Calculated properties

## Sc₂ZnSiO₆ (space group P2₁/c, monoclinic)
rigid-ion Morse (force field) results
bulk modulus B: 182 GPa

## BaCuBi (space group P6₃/mmc, hexagonal), external pressure of 1 GPa
WC results
near-Fermi-level density of states (DOS, window half-width ≈ 0.2 eV): 0.101 states/eV per atom

## ZrRu₃B₂ (space group P6/mmm, hexagonal)
SevenNet-l3i5 (machine-learned potential) results
remark: without LO-TO splitting
ω_max(Γ): 622 cm-1

## GeSiN2O (space group P21), +2% biaxial strain in the (100) plane
DFT (PBE) results
strain energy: 7.230 meV per atom
average in-plane stress (tensile positive): 4.519 GPa

## HfSiO₄ (space group Ima2, orthorhombic), +0.5% uniaxial deformation along [100]
SevenNet-0 (machine-learned potential) results
strain energy: 0.136 meV per atom
σ (uniaxial, tension positive): 0.343 GPa

## Ti₄InAlC₂ (space group P-6m2, hexagonal), under biaxial strain of +3% in the (0001) plane
DFT (PBEsol) results
near-Fermi-level density of states (DOS, window half-width ≈ 0.2 eV): 0.325 states/eV per atom
strain energy: 26.06 meV per atom
average in-plane stress (tensile positive): 9.422 GPa

## InAl5N2As4 (space group Pmm2)
SevenNet-l3i5 (machine-learned potential) results
remark: doubtful: it relaxed to a cell whose proportions differ from the given one's by over 8%
min. optical phonon freq. at Γ (imag. as negative): 46.93 cm-1

## ordered Ga₀.₅Al₀.₅N (space group R3m, rhombohedral), shear strain of +6.75% between the [11-20] and [1-100] directions
SevenNet-0 (machine-learned potential) results
min. optical phonon freq. at Γ (imag. as negative): 174.6 cm-1